{"formula": "MgO in the rock-salt structure with Be occupying 3 of the 16 Mg sites in the cell", "case": "minimum-energy configuration among those sampled, fully optimized, Cm symmetry, a ≤ b ≤ c in pseudocubic notation", "xc": "GGA-PBEsol", "remark": "the same calculation in r2SCAN+rVV10 missed its lab check", "frequency of the a-polarised soft phonon [cm-1]": 368, "soft phonon frequency for polarization along b [cm-1]": 402, "soft-mode frequency along the c axis [cm-1]": 402, "fractional soft-mode contribution to ε_ion along a": 0.16, "fractional soft-mode contribution to ε_ion along b": 0.12, "proportion of the ionic dielectric response along c arising from the soft phonon": 0.12}
{"formula": "bare Cu(100)", "case": "C atom (bonded to 3 H and C) of intact adsorbed EtOH, coverage 0.99 per nm²", "xc": "r²SCAN ΔSCF on r²SCAN+rVV10 geometries", "remark": "not checked against measurements", "initial-state part of the C 1s shift (relative to C bonded to 3 H and C in gaseous EtOH, after adding the adsorbate-free surface's work function) [eV]": 1.09}
{"formula": "Pt(111) (clean surface)", "case": "reaction Mo(NtBu)2(NMe2)2 → Mo(NtBu)2(NMe2)* + NMe2* (Mo(NtBu)2(NMe2)2 = bis(tert-butylimido)bis(dimethylamido)molybdenum), 1.07 nm² supercell", "xc": "rev-vdW-DF2//r²SCAN+rVV10", "remark": "not checked against measurements; its electronic state is in doubt", "energy change from isolated reactants to adsorbed products, surface annealed [eV]": -3.13}
{"formula": "amorphous phase of La2Si2O7", "case": "reaction Si-O + H2O → Si-OH + H-O of one molecule with one Si-O bond, at one 1.64 Å bond picked as typical, with the attacked Si bonded to 4 O, and the leaving O to 1 Si and 2 La at angles of 95° and 118° to the bond, in the product", "xc": "r²SCAN+rVV10", "remark": "a learned potential made the glass; other bonds change too", "d(Si–O) between the attacked and leaving atoms [Å]": 3.13, "Si–O distance (attacked atom to the molecule's O) [Å]": 1.68, "d(O_molecule–H_transferred) [Å]": 3.09, "internuclear distance r from the migrating H to the leaving-group O [Å]": 0.97}
{"formula": "a bilayer of H-WSTe (Te-W-S from the bottom) on MoSe2 midway between AbA BcB and AbA CaC stacking", "case": "sites lettered from the bottom, anions in capitals, strained to a common lattice", "xc": "rev-vdW-DF2", "remark": "not checked against measurements; sensitive to the choice of valence shells", "stacking energy relative to AbA BcB [meV per unit cell]": 11.46, "vertical distance between the nearest atomic planes of adjacent layers [Å]": 3.476}
{"formula": "Mo(PF2)2(PF3)2 adsorbed on the Mo(110) surface", "xc": "rev-vdW-DF2", "remark": "some starts fell apart, so it may be short-lived", "shortest bond from adsorbate Mo to surface Mo [Å]": 2.67, "shortest P–Mo bond length between adsorbate and surface [Å]": 2.37, "shortest F–Mo bond length between adsorbate and surface [Å]": 2.31, "r_max(Mo–P), adsorbate-internal bonds [Å]": 2.38, "r_max(F–P), adsorbate-internal bonds [Å]": 1.73}
{"formula": "Ru(0001) (clean surface)", "case": "reaction [C11H19O2]* + Hf(NMe2)4 → NMe2* + [C11H19O2]Hf(NMe2)3* (Hf(NMe2)4 = tetrakis(dimethylamido)hafnium) at a full inhibitor layer of 2,2,6,6-tetramethyl-3,5-heptanedione (enol) (bound by Hthd → C11H19O2* + ½ H2; 1.9 per nm²), 1.57 nm² surface unit cell, gas-phase pressure of 10 Pa", "xc": "transition-state theory on r²SCAN+rVV10", "remark": "not checked against measurements; from a constrained structure, not a true saddle; the final products' energy is unknown; with estimated vibrations", "lg(r_net / s⁻¹) per site, competing pathways excluded, T = 150 °C": -35.1, "lg(r_net / s⁻¹) per site, competing pathways excluded, T = 250 °C": -29.7, "lg(r_net / s⁻¹) per site, competing pathways excluded, T = 350 °C": -25.9}
{"formula": "low-density non-crystalline InGaZnO4 (mass density 5.53 g/cm³)", "case": "Zn atom (neighbours O at 2.04, 2.12, 2.24 and 2.25 Å; H at 1.64 Å; nearest metal Ga at 2.92 Å; 1.64 Å from the defect) at interstitial H (charge -1; as H on metal; nearest metals Zn at 1.6 Å, Ga at 2.0 Å, Zn at 3.0 Å, Zn at 3.1 Å and In at 3.2 Å)", "xc": "HSE06 ΔSCF on r²SCAN geometries", "remark": "not checked against measurements; a learned potential made the glass; usually not the lowest form at this charge; without the cell's charged background, about 0.2 eV higher per unit of positive charge", "ΔEB(Zn 2p) with respect to the pristine-film Zn average [eV]": 0.05}
{"formula": "P-doped Si3Ge (P-4m2) with 12.5% of the Ge sites substituted (1.5×10²¹ cm⁻³)", "case": "chemically ordered alloy, ordered neutral dopants, lattice constants fixed at pristine r2SCAN values, dopant site symmetry -42m", "xc": "r2SCAN meta-GGA", "remark": "not checked against measurements", "average first-shell distance around phosphorus [Å]": 2.351, "off-site displacement of the phosphorus atom [Å]": 0.00, "mean radius R1 of the replaced atom's first coordination shell in the dopant-free host [Å]": 2.396}
{"formula": "near-interface Si dangling bond (back bonds: 2 Si, 1 O) in Al2O3 on Si(001)", "case": "depth 0.6 Å in the Si, lower (001) face against Al2O3, interface 2", "xc": "r2SCAN meta-GGA", "remark": "one site in one model; shallow levels aren't counted", "q(EF = E_VBM), Si [e]": 0.00, "q at EF = E_CBM of Si [e]": -1}
{"formula": "SiO2(101) (α-cristobalite, 4.9 single silanols/nm²)", "case": "band of the C-C stretch of CH bonded to two C and Ru (the higher in wavenumber of 2 such; 2 modes per cell) at the reacting site after the step O-H* + RuCp2 → O-Ru(C5H5)* + CpH, cell area 1.6 nm²", "xc": "GGA-PBEsol", "remark": "not checked against measurements; the product may have lower forms; rough, from few k-points", "in-plane IR intensity per cell (x + y) [km/mol]": 2.1}
{"formula": "amorphous TiO2 with 4.1 OH per nm²", "case": "reaction SiMe2(NMe2)2 → SiMe2(NMe2)* + NMe2* (SiMe2(NMe2)2 = bis(dimethylamino)dimethylsilane), 1.46 nm² cell, gas at 10 Pa", "xc": "transition-state theory on r²SCAN+rVV10", "remark": "this method missed its lab check on sticking probabilities; a lower path may exist; one patch of a glass that a learned potential made; the product can fall back, so it assumes a further step that takes 1 s; with estimated vibrations", "lg(r_net / s⁻¹) per site, competing pathways excluded, T = 150 °C": -3.2, "lg(r_net / s⁻¹) per site, competing pathways excluded, T = 250 °C": -6.0, "lg(r_net / s⁻¹) per site, competing pathways excluded, T = 350 °C": -8.0, "lg(r_net / s⁻¹) per site, competing pathways excluded, T = 450 °C": -9.4}